According to SevenNet-0 (machine-learned potential), Co3Sn2 (R-3m, rhombohedral) (+3% biaxial strain in the (0001) plane) has a ΔE vs. the undeformed cell of 14.19 meV per atom and a mean in-plane stress (negative in compression) of 4.570 GPa.